rock-salt MgS (space group Fm-3m); PBE0@PBE; theoretical smallest direct gap 5.592 eV
cubic SrTiO3 (space group Pm-3m), +2.4% uniaxial strain along [110]; GW (G₀W₀@LDA); theoretical smallest direct gap 3.598 eV [lab value: unstrained SrTiO3 (cubic perovskite, Pm-3m): smallest direct gap 3.75 eV (Γ-Γ)]